## interstitial Cl in the subsurface of Si-terminated NbSi2(10-12), 1.0 Cl atoms/nm², lowest-energy site 2.15–4.3 Å below the surface
rev-vdW-DF2 results
remark: metastable, as a structure with a displaced host atom lies over 1 eV lower
vibrational frequency of Cl in the fixed host (lowest of three modes): 199 cm⁻¹
vibrational frequency of Cl in the fixed host (middle of three modes): 298 cm⁻¹
vibrational frequency of Cl in the fixed host (highest of three modes): 450 cm⁻¹